Calculated properties

PBEsol gives the band of the bend of SiH bonded to three Si (4 modes per cell) at the reacting site after the step SiH3CH3(g) → SiH3* + CH3* (at two bonded surface atoms (bare Si and bare Si)) on otherwise H-passivated (110) surface of Si (1.3 nm² cell) (remark: not checked against measurements; the product may have lower forms) an IR band intensity per simulation cell (electric field along the surface normal) of 1.9 km/mol.
PBEsol gives the band of the bend of CH bonded to two C and Ru (the 3rd highest in wavenumber of 7 such; 2 modes per cell) at the reacting site after the step RuCp2 → Ru(C5H5)* + C5H5* on Ru(0001) covered by a quarter monolayer of hcp-hollow O in a (2×2) structure (1.0 nm² cell) (remark: not checked against measurements; the product may have lower forms) an IR band intensity per simulation cell (electric field along the surface normal) of 0.0 km/mol.